First-principles data

Crystal & System & Functional & Remark & Result \\
\hline
the reaction CH3N(CH)CH2* → CH3N(CH)CH* + H* on Ir(111) & - & harmonic transition-state theory on r2SCAN+rVV10//rev-vdW-DF2 & the same calculation in rev-vdW-DF2 missed its lab check on barriers & log10 of the forward rate constant in s⁻¹ (200 °C) 9.3; log10 of the forward rate constant in s⁻¹ (300 °C) 10.1; log10 of the forward rate constant in s⁻¹ (400 °C) 10.7; log10 of the backward rate constant in s⁻¹ (300 °C, per site at unit coverages) 6.7 \\
H-H bond scission in adsorbed H2 to give 2 H* on Rh(111) precovered by 6.0 I nm⁻² & cell cross-section 1.01 nm^2 & harmonic transition-state theory on optB88-vdW//rev-vdW-DF2 & the same calculation in rev-vdW-DF2 missed its lab check on clean surfaces' barriers & log10 of the forward rate constant in s⁻¹ (200 °C) 12.6; log10 of the forward rate constant in s⁻¹ (300 °C) 12.6; log10 of the forward rate constant in s⁻¹ (400 °C) 12.6; log10 of the backward rate constant in s⁻¹ (300 °C, per site at unit coverages) 11.1; log10 of the reaction probability per collision from the gas (300 °C, if the layer doesn't block it) -0.2 \\
CH3N(CH)CH2(a) → CH3NCH2(a) + CH(a), RhAl(110), Al/Rh termination & - & harmonic transition-state theory on RPBE//rev-vdW-DF2 & - & log10 of the forward rate constant in s⁻¹ (200 °C) -3.4; log10 of the forward rate constant in s⁻¹ (300 °C) -0.6; log10 of the forward rate constant in s⁻¹ (400 °C) 1.4; log10 of the backward rate constant in s⁻¹ (300 °C, per site at unit coverages) 6.1 \\
reaction CHNH2* → CNH2* + H* on Si-terminated ZrSi2(021) (axes c < a < b) & - & harmonic transition-state theory on rev-vdW-DF2 & this method missed its lab check on barriers & log10 of the forward rate constant in s⁻¹ (200 °C) 4.2; log10 of the forward rate constant in s⁻¹ (300 °C) 5.8; log10 of the forward rate constant in s⁻¹ (400 °C) 6.9; log10 of the backward rate constant in s⁻¹ (300 °C, per site at unit coverages) 7.2 \\
the reaction NH3* → NH2* + H* on Ru(0001) precovered with 1.3 chd per nm² & 1.59 nm² cell, chd: 1,3-cyclohexadiene & harmonic transition-state theory on r2SCAN+rVV10//rev-vdW-DF2 & the same calculation in rev-vdW-DF2 missed its lab check on clean surfaces' barriers; the search may have missed a lower arrangement of the layer & log10 of the forward rate constant in s⁻¹ (200 °C) 2.0; log10 of the forward rate constant in s⁻¹ (300 °C) 3.9; log10 of the forward rate constant in s⁻¹ (400 °C) 5.3; log10 of the backward rate constant in s⁻¹ (300 °C, per site at unit coverages) 1.2 \\
surface reaction BN(ads) → B(ads) + N(ads) on Al-terminated Al3Ta(110) & - & harmonic transition-state theory on RPBE//rev-vdW-DF2 & - & log10 of the forward rate constant in s⁻¹ (200 °C) -7.7; log10 of the forward rate constant in s⁻¹ (300 °C) -4.1; log10 of the forward rate constant in s⁻¹ (400 °C) -1.5; log10 of the backward rate constant in s⁻¹ (300 °C, per site at unit coverages) 9.4 \\
formation of Ta(HBr)(NH2)Br2* from Ta(NH3)Br3* on the N-terminated (10-11) facet of ε-phase TaN & - & harmonic transition-state theory on RPBE//rev-vdW-DF2 & only an estimate, as no saddle converged & log10 of the forward rate constant in s⁻¹ (200 °C) -5.4; log10 of the forward rate constant in s⁻¹ (300 °C) -2.3; log10 of the forward rate constant in s⁻¹ (400 °C) -0.1; log10 of the backward rate constant in s⁻¹ (300 °C) 9.0 \\
the reaction CH3CH(CH3)NH2* → CH3CH(CH3)NH* + H* on Si-terminated CoSi2(111) & - & harmonic transition-state theory on RPBE//rev-vdW-DF2 & - & log10 of the forward rate constant in s⁻¹ (200 °C) 4.5; log10 of the forward rate constant in s⁻¹ (300 °C) 6.0; log10 of the forward rate constant in s⁻¹ (400 °C) 7.1; log10 of the backward rate constant in s⁻¹ (300 °C, per site at unit coverages) 4.6; log10 of the reaction probability per collision from the gas (300 °C) -7.5 \\
the reaction AlH(CH3)2Cl* + NiCl* → Al(CH3)2Cl* + NiHCl* on Al/Ni-terminated NiAl(110) & - & harmonic transition-state theory on optB88-vdW//rev-vdW-DF2 & the same calculation in rev-vdW-DF2 missed its lab check on barriers; only an estimate, as no saddle converged & log10 of the forward rate constant in s⁻¹ (200 °C, per site at unit coverages) 10.9; log10 of the forward rate constant in s⁻¹ (300 °C, per site at unit coverages) 11.1; log10 of the forward rate constant in s⁻¹ (400 °C, per site at unit coverages) 11.3; log10 of the backward rate constant in s⁻¹ (300 °C, per site at unit coverages) 5.9 \\
SiHN(C(CH3)(NCH3))(CH3)* → Me-amd* + SiH* on the Ni/Si-terminated NiSi(111) surface & Me-amd: N,N'-dimethylacetamidinate & harmonic transition-state theory on optB88-vdW//rev-vdW-DF2 & the same calculation in rev-vdW-DF2 missed its lab check on barriers; the surface itself rearranges; the saddle has no imaginary mode on a rigid slab & log10 of the forward rate constant in s⁻¹ (200 °C) 10.8; log10 of the forward rate constant in s⁻¹ (300 °C) 11.4; log10 of the forward rate constant in s⁻¹ (400 °C) 11.8 \\
the reaction C2H5* → CH3CH* + H* on Al/Sc-terminated Al3Sc(111) & - & harmonic transition-state theory on optB88-vdW//rev-vdW-DF2 & the same calculation in rev-vdW-DF2 missed its lab check on barriers & log10 of the forward rate constant in s⁻¹ (200 °C) 4.5; log10 of the forward rate constant in s⁻¹ (300 °C) 6.0; log10 of the forward rate constant in s⁻¹ (400 °C) 7.0; log10 of the backward rate constant in s⁻¹ (300 °C, per site at unit coverages) 2.0 \\
Mo(cyclo-CCHCHCHCH)(CH2CHCH2)(CO)2* → Mo(CH2CHCH2)(CO)2* + cyclo-CCHCHCHCH* on Mo(321) & - & harmonic transition-state theory on r2SCAN+rVV10//rev-vdW-DF2 & the same calculation in rev-vdW-DF2 missed its lab check on barriers; the saddle has no imaginary mode on a rigid slab & log10 of the forward rate constant in s⁻¹ (200 °C) 3.2; log10 of the forward rate constant in s⁻¹ (300 °C) 4.9; log10 of the forward rate constant in s⁻¹ (400 °C) 6.1; log10 of the backward rate constant in s⁻¹ (300 °C, per site at unit coverages) -2.4 \\
dissociation of adsorbed SiBr2Cl2 into SiBrCl2* and Br* on Si-terminated TaSi2(10-12) & - & harmonic transition-state theory on optB88-vdW//rev-vdW-DF2 & the same calculation in rev-vdW-DF2 missed its lab check on barriers & log10 of the forward rate constant in s⁻¹ (200 °C) 8.3; log10 of the forward rate constant in s⁻¹ (300 °C) 9.1; log10 of the forward rate constant in s⁻¹ (400 °C) 9.6; log10 of the backward rate constant in s⁻¹ (300 °C, per site at unit coverages) -1.5; log10 of the reaction probability per collision from the gas (300 °C) -3.1 \\
decomposition of adsorbed Mo(OH) to adsorbed MoO and adsorbed H on the silicon-terminated (10-11) face of hexagonal MoSi2 & - & harmonic transition-state theory on r2SCAN+rVV10//rev-vdW-DF2 & the same calculation in rev-vdW-DF2 missed its lab check on barriers & log10 of the forward rate constant in s⁻¹ (200 °C) 3.0; log10 of the forward rate constant in s⁻¹ (300 °C) 4.6; log10 of the forward rate constant in s⁻¹ (400 °C) 5.7; log10 of the backward rate constant in s⁻¹ (300 °C, per site at unit coverages) 2.4 \\
fragmentation of adsorbed SiICH3 into CH3 and SiI adspecies on Si-terminated Mo3Si(110) & - & harmonic transition-state theory on r2SCAN+rVV10//rev-vdW-DF2 & the same calculation in rev-vdW-DF2 missed its lab check on barriers & log10 of the forward rate constant in s⁻¹ (200 °C) -3.4; log10 of the forward rate constant in s⁻¹ (300 °C) -0.6; log10 of the forward rate constant in s⁻¹ (400 °C) 1.4; log10 of the backward rate constant in s⁻¹ (300 °C, per site at unit coverages) 1.8 \\
reaction Ni(dmap)2* + O* → Ni(CH3N(CH3)CH2C(CH3)O)(dmap)* + OH* on Ni(111) & dmap: 1-dimethylamino-2-propoxide & harmonic transition-state theory on RPBE//rev-vdW-DF2 & - & log10 of the forward rate constant in s⁻¹ (200 °C, per site at unit coverages) 0.7; log10 of the forward rate constant in s⁻¹ (300 °C, per site at unit coverages) 3.0; log10 of the forward rate constant in s⁻¹ (400 °C, per site at unit coverages) 4.7; log10 of the backward rate constant in s⁻¹ (300 °C, per site at unit coverages) 7.7 \\